Q: What does DFT-PBEsol give for InGaSe2 (I222) (-2% biaxial strain in the (001) plane) (remark: doubtful: the gap is so narrow that the bands may be crossed or inverted)?
A: The theoretical direct gap Eg,dir is 0.022 eV.

Task: estimate the WC result for Au2SrSnO4 (P-3m1, No. 164).
Answer: ΔEf -1.1 eV per atom